Computed values

formula & system & theory & θ_C-Ge-N [degrees] & smallest Cl–Ge–Cl valence angle [degrees] & largest angle subtended at Ge by two Cl atoms [degrees] & Cl-Ge-N bond angle (min.) [degrees] & widest Cl–Ge–N angle [degrees] \\
\hline
gaseous GeCl3(dmp)⁻ & doublet, anion of: trichloro(3-dimethylaminopropyl)germane & ωB97X-D3(BJ) & 78 & 96 & 161 & 83 & 176 \\